DFT results

cubic Ti7VN8 in Fm-3m | r2SCAN (remark: without LO-TO splitting) | highest Γ-point phonon frequency 607 1/cm